Simulation summary

Mn7As10O18Cl8 (P-1)
functional: r2SCAN+U+rVV10
shear modulus G: 11 GPa
modulus of elasticity in tension: 29 GPa

monoclinic I4 Na1 Sb1(201) (C2/m, no. 12)
functional: r2SCAN+rVV10
E_surf: 0.20 J/m^2

wurtzite LiBr (P63mc)
functional: r2SCAN+rVV10
DOS effective mass of electrons mde: 0.41 m_0
hole DOS mass: 2.45 m_0
minimum energy separation to the next conduction band for states near the CBM: 1.92 eV
electron effective mass in the lightest direction: 0.41 m_0
heaviest principal electron mass: 0.42 m_0
abs(Ec↑ − Ec↓): 0.00 eV

monoclinic Cu1 Hf2 P1 (P2₁/m, no. 11)
functional: r²SCAN
E_f: -0.86 eV/atom